[r2SCAN meta-GGA] Y3LuZn4P4O4 [Pm, #6]: mean bond length at the Lu site for 4-fold coordination = 2.256 angstrom, mean bond length at the Y site for 4-fold coordination = 2.294 angstrom
[HSE06 hybrid DFT] LaLu2NbO7 [Cmcm, #63]: mean bond length at the Lu site for 4-fold coordination = 2.228 angstrom